HSE06-D3(BJ)//r2SCAN+rVV10 predicts that the reaction O-SiHCl2* + O → O-SiCl2* + OH (hydrogen abstraction by a radical; following O-H* + SiHCl3 → O-SiHCl2* + HCl; the grafted Si is bonded to one O of the surface) on α-cristobalite SiO$_{2}$(101) surface with 4.9 single silanol groups/nm² (cell area 1.63 nm²) has a theoretical thin-slab band gap including surface states before the reaction of 7.79 eV, an E$_{HOMO}$ (slab, vs. vacuum, before reaction) of -9.00 eV and an E$_{LUMO}$ of the slab vs. vacuum (before the step) of -1.21 eV.